r2SCAN meta-GGA gives Pt3ZnGa2 in P6/mmm a net moment of 0.00 μB per atom. r2SCAN+rVV10 gives inverse perovskite Ba3GeO in Pnma a net moment of 0.00 μB per atom. r2SCAN+rVV10 gives LiAgTe in F-43m a net moment of 0.00 μB per atom. r2SCAN meta-GGA predicts that Sr3MgGe2O8 in P-3m1 has a net moment of 0.00 μB per atom. r2SCAN meta-GGA gives Zr5NiBi3 in P63/mcm a net moment of 0.00 μB per atom. r2SCAN meta-GGA predicts that OsReO6 in Fm-3m has a net moment of 0.00 μB per atom. r2SCAN meta-GGA gives tetragonal CsAuI3 in I4/mmm a net moment of 0.00 μB per atom. r2SCAN meta-GGA gives Ca3Mg2AgPb3 in P-6m2 a net moment of 0.00 μB per atom. DFT-LDA gives ScRu2In in Fm-3m a net moment of 0.00 μB per atom. r2SCAN+rVV10 predicts that L12 PdPt3 has a net moment of 0.00 μB per atom. r2SCAN+rVV10 gives CaY2Te2Se in Immm a net moment of 0.00 μB per atom. r2SCAN meta-GGA predicts that TiAu2Zn in P4/mmm has a net moment of 0.27 μB per atom. r2SCAN meta-GGA gives Tm2Cd4Zn3 in C2/m (remark: 4f moments left out) a net moment of 0.00 μB per atom. HSE06+D3 predicts that InSe in R3m has a net moment of 0.00 μB per atom. r2SCAN+rVV10 gives MgAl2As2Te2 in P-3m1 a net moment of 0.00 μB per atom. r2SCAN meta-GGA predicts that GeSi in P-6m2 has a net moment of 0.00 μB per atom. r2SCAN meta-GGA gives NdZn in Pm-3m (remark: 4f moments left out) a net moment of 0.00 μB per atom. rev-vdW-DF2 predicts that HgTaS2 in P63/mmc has a net moment of 0.00 μB per atom. r2SCAN meta-GGA gives CsKO in P4/nmm a net moment of 0.00 μB per atom. r2SCAN+rVV10 gives Tl2GeI4 in Pbam a net moment of 0.00 μB per atom. HSE06+D3 predicts that Pb2InBr5 in I4/mcm has a net moment of 0.00 μB per atom. r2SCAN+rVV10 predicts that KNa5H5F in C2/m has a net moment of 0.00 μB per atom. r2SCAN+rVV10 gives ZrOF2·6H2O in P2/m a net moment of 0.00 μB per atom. r2SCAN meta-GGA gives KNaTa2O6 in R3m a net moment of 0.00 μB per atom. r2SCAN meta-GGA gives Na2Ta2O5 in P42/mmc a net moment of 0.00 μB per atom. r2SCAN meta-GGA gives Ca3Ir4Al4 in I-43m a net moment of 0.00 μB per atom. r2SCAN+rVV10 predicts that LiAgI2 in I-42d has a net moment of 0.00 μB per atom. DFT (PBEsol) gives V2Re2RuSi in Cmmm a net moment of 0.00 μB per atom. r2SCAN meta-GGA gives NiGe3P4 in P-43m a net moment of 0.00 μB per atom. r2SCAN+rVV10 gives Cs2NaBiBr6 in I4/m a net moment of 0.00 μB per atom. r2SCAN meta-GGA predicts that Na2PbCl6 in P312 has a net moment of 0.00 μB per atom. r2SCAN+D4 gives BiCl3 in Immm a net moment of 0.00 μB per atom.